formula  space group  method  remark  magnetic moment [μB per atom]
Mg₃Ni₄O₈  P1  r2SCAN+U  the magnetic order is undecided  0.0